| crystal | system | method | remark | binding energy E_b of the aluminum 2p3/2 level with respect to the vacuum level of the surface without adsorbates (calibrated to one measured line) [eV] |
|---|---|---|---|---|
| pristine (0001) facet of α-phase Al₂O₃ | surface Al atom (bonded to 3 O, and to S of the adsorbate; 0.3 Å above the adsorbate-free surface's top heavy atom) beside intact adsorbed EtSH, surface coverage 0.73 nm⁻² | PBEsol ΔSCF on r²SCAN+rVV10 geometries | its lab check passed, but had no case like this; its calibration, in a metal, may not carry over | 78.31 |